Rh$_{2}$NiScB (P4/mmm) by r2SCAN → bulk modulus 203 GPa
Ga$_{2}$Ir$_{7}$Sr$_{3}$ (R-3m) by r2SCAN → bulk modulus 165 GPa